LuGa3 [P63/mmc], (20-21) surface by r²SCAN → work function Φ 4.12 eV